First-principles data

AlMe2Cl adsorbed on bare diamond(100), with symmetric dimers (2×1), coverage 0.99 per nm², intact by r2SCAN+rVV10 (remark: partly dissociated, with a bond stretched by over 18%; at best metastable, as a reacted form is lower in r2SCAN+rVV10) -> shortest bond from adsorbate Al to surface C 2.03 angstrom, shortest bond from adsorbate Cl to surface C 1.83 angstrom, maximum change in Al–Cl bond length upon adsorption 0.413 angstrom, maximum change in Al–C bond length upon adsorption 0.016 angstrom